{"formula": "clean (0001) surface of ruthenium in comparison with amorphous SiO2 bearing 4.1 OH per square nanometer", "case": "initial uptake of bis(cyclopentadienyl)ruthenium with no inhibitor, under 10 Pa of precursor", "xc": "transition-state theory on rev-vdW-DF2//r²SCAN+rVV10 (no better than guessing on published processes)", "remark": "this method missed its lab check on sticking probabilities; first steps on ideal surfaces, not a film's selectivity; one patch of a glass that a learned potential made; the slab has a lower form; this approach missed its lab check on selectivity; uptake on Ru(0001) may be too high", "log10 of the uptake rate on Ru(0001) over that on SiO2 (150 °C)": 18.1, "log10 of the uptake rate on Ru(0001) over that on SiO2 (250 °C)": 14.6, "log10 of the uptake rate on Ru(0001) over that on SiO2 (350 °C)": 12.2}